First-principles data

| Crystal | Space group | Case | Functional | Highest spin moment of any atom [μ_B] |
|---|---|---|---|---|
| Hf3VO8 | C2/m | - | DFT (PBEsol) | 0.804 |
| rock-salt scandium nitride | Fm-3m | neutral V_Sc, supercell of 32 atoms | DFT (PBE) | 0.098 |